DFT results

Within RPBE, Ti at the Σ11 (113)[1-10] symmetric tilt grain boundary in fcc Al (1.08 solute atoms per nm²) (remark: the same calculation in r2SCAN missed its lab check) is found to have a segregation energy from its most stable site in bulk Al (negative if bound) (most stable site) of -0.06 eV.